{"formula": "BaLaRu2O6", "sg": "P4/mmm", "xc": "MS2", "magnetic moment [μB/atom]": 0.3}
{"formula": "Ti2Nb3CrN6", "sg": "P3m1", "case": "on the lattice of Hf2Nb3CrN6", "xc": "HSE06", "magnetic moment [μB/atom]": 0.2}